{"formula": "FePO4", "sg": "#186", "xc": "r2SCAN+U", "E_form [eV/atom]": -2.1, "experimental value": "FePO4 (phase not stated): formation enthalpy -299.6 kcal/mol (298 K)"}
{"formula": "Ti2YCaO6", "sg": "#7", "xc": "r2SCAN+U", "E_form [eV/atom]": -3.5}
{"formula": "CuPt4La2Ge3", "sg": "#115", "xc": "r2SCAN", "E_form [eV/atom]": -1.0}
{"formula": "DyGdLi2F8", "sg": "#82", "xc": "r2SCAN", "E_form [eV/atom]": -4.0}
{"formula": "ZnAg3Li3F8", "sg": "#166", "xc": "r2SCAN", "E_form [eV/atom]": -2.2}
{"formula": "MgHfCoRh", "sg": "F-43m", "xc": "r2SCAN", "E_form [eV/atom]": -0.5}
{"formula": "SrPt3Zn2", "sg": "P6/mmm", "xc": "r2SCAN", "E_form [eV/atom]": -0.8}
{"formula": "La2O4", "sg": "#38", "xc": "r2SCAN", "E_form [eV/atom]": -3.1}
{"formula": "MnNi2Ir", "sg": "I-4m2", "xc": "r2SCAN", "E_form [eV/atom]": -0.2}
{"formula": "Cr6MnFe", "sg": "P4/mmm", "xc": "r2SCAN", "E_form [eV/atom]": 0.1}
{"formula": "MoLi2KF6", "sg": "#5", "xc": "r2SCAN+U", "E_form [eV/atom]": -3.0}
{"formula": "VTa4Ge3", "sg": "#140", "xc": "r2SCAN", "E_form [eV/atom]": -0.4}
{"formula": "InZnNaCl6", "sg": "#163", "xc": "r2SCAN+rVV10", "E_form [eV/atom]": -1.6}
{"formula": "RbLaSiTe4", "sg": "P21/m", "xc": "r2SCAN+rVV10", "E_form [eV/atom]": -1.1}
{"formula": "ScRhSi2", "sg": "Pnma", "xc": "r2SCAN", "E_form [eV/atom]": -0.9}
{"formula": "CoMg14Y", "sg": "#6", "xc": "r2SCAN", "E_form [eV/atom]": 0.1}
{"formula": "Rh4ZrHf2Si4", "sg": "#71", "xc": "r2SCAN", "E_form [eV/atom]": -1.1}
{"formula": "AlS2H", "sg": "#6", "xc": "r2SCAN+rVV10", "E_form [eV/atom]": -0.8}
{"formula": "Ag3La2Sr", "sg": "#123", "xc": "r2SCAN", "E_form [eV/atom]": -0.3}
{"formula": "Sr6AsN2Cl3", "sg": "#12", "xc": "r2SCAN+rVV10", "E_form [eV/atom]": -1.8}
{"formula": "Al2InRh5Y2", "sg": "#127", "xc": "r2SCAN", "E_form [eV/atom]": -0.9}
{"formula": "NaLiCu2F8", "sg": "I422", "xc": "r2SCAN", "E_form [eV/atom]": -2.1}
{"formula": "Cs5Au4Br", "sg": "Immm", "xc": "r2SCAN", "E_form [eV/atom]": -0.6}
{"formula": "IrNi6Fe5", "sg": "#71", "xc": "r2SCAN", "E_form [eV/atom]": -0.1}